DFT-r2SCAN gives a neutral Al monovacancy (next to 6 Al, 2 Co, 4 Ni and 2 Ru) in orthorhombic Ru$_3$CoNi$_2$Al$_6$ (space group Amm2, #38) (supercell size: 24 atoms) a N(E) within ~0.4 eV of E$_F$ of 0.601 states/eV per atom.
rev-vdW-DF2 predicts that Bi2S2Te (space group R3m) has a volume of 28.6 Å³ per atom.
DFT-PBEsol gives the orthorhombic Cd$_3$HgSe$_4$(110) surface (space group Pmc2$_1$, #26) (film thickness 11.3 Å) an EA of 4.56 eV.
DFT-r2SCAN gives the tetragonal VMoRu(100) surface (space group P4/nmm, #129) (film thickness 7.5 Å) an E$_{vac}$ − E$_F$ of 3.85 eV.
DFT-HSE06 predicts that orthorhombic TaNb$_5$As$_3$P$_3$ (space group Imm2, #44) has a N(E) within ~0.4 eV of E$_F$ of 0.159 states/eV per atom.
HSEsol+SOC predicts that the tetragonal Ti$_4$IrRh(101) surface (space group P4/mmm, #123) (film thickness 11.6 Å) has a N(E) within ~0.2 eV of E$_F$ of 0.555 states/eV per atom.
DFT-PBEsol predicts that a (100) film of KLiS (about 13 Å thick, with Na for the outermost K) has an EA of 2.03 eV.
DFT-PBEsol gives a neutral Zr vacancy in Zr2WMo3 (space group R-3m) (24-atom cell) a N(E) within ~0.4 eV of E$_F$ of 0.823 states/eV per atom.